Simulation summary

Crystal  Symmetry  System  Theory  r2SCAN molecular adsorption energy of H2S [eV]
Hf5Pd25Te8  I4/m, no. 87  (001) slab  r2SCAN meta-GGA  -0.18